Simulation summary

Task: estimate the vdW-DF2 result for AuPt2La2 in P4/mbm (remark: doubtful: it includes the strain energy of another functional's geometry).
Answer: ΔH_f -1.21 eV atom⁻¹

Task: estimate the rev-vdW-DF2 result for the neutral point defect V_{Pt} in PtYSi in Pnma (relative to the pure elements, supercell of 24 atoms) (remark: doubtful: it includes the strain energy of another functional's geometry).
Answer: defect formation enthalpy ΔH_f 3.20 eV

Task: estimate the DFT (r2SCAN) result for a neutral Ta-on-Ti antisite (site 3 of 3) in Ti3Ta4SiC4 in P3m1 (48-atom cell, from the pure elements).
Answer: defect formation enthalpy ΔH_f 0.71 eV

Task: estimate the HISS result for the (010) face of InCsBr3 in P-1 (d_slab = 7.5 Å).
Answer: electron affinity χ 2.41 eV

Task: estimate the hybrid DFT (HSE06) result for the (100) surface of CaRh2GeP in I4mm (10.1 Å film).
Answer: density of electronic states g(E) within roughly 0.2 eV on either side of the Fermi level 0.347 states/eV per atom

Task: estimate the hybrid DFT (HSE06) result for the point defect Zn_{Si} (5-fold site) in AgAu4Ba2Si3 in C222 (1/9 substitution).
Answer: density of electronic states g(E) within roughly 0.4 eV on either side of the Fermi level 0.295 states/eV per atom

Task: estimate the PET-OMAD-S (machine-learned potential) result for Rb3HCl2 in P-3m1.
Answer: lowest ω_opt(Γ) (< 0 if imaginary) 46.38 cm-1

Q: What does HSE03 give for the (010) face of TiCoScSi2 in C2/m (d_slab = 3.9 Å)?
A: The WF is 4.14 eV.